crystal; space group; method; average volume per atom [Å^3/atom]
tetragonal ZnTa2S6; No. 136; DFT-r2SCAN; 20.4